r2SCAN meta-GGA run on Sr2ScAuS6 (Fm-3m) finished: calculated energy band gap = 0.00 eV
r2SCAN meta-GGA run on CrMoO6 (P4/mmm), at 7.5 GPa finished: calculated energy band gap = 0.00 eV